unsupported (211) nanosheet comprising 5 cationic layers of antipolar Pbca-Hf$_{0.5}$Zr$_{0.5}$O$_{2}$, indexed on a 10.0 × 5.2 × 5.1 Å cell, Hf and Zr in alternate planes, at +1.5% biaxial strain, bare / LDA on r2SCAN+rVV10 geometries (remark: not checked against measurements; it may have no barrier to the lower form; only metastable) / E$_{surf}$ (mean of both faces, relative to the equally strained crystal): 1.54 J m⁻² / relative energy (unstrained monoclinic P21/c bulk taken as zero): 513.8 meV per cation / absolute vacuum-level difference between the two surfaces: 0.04 eV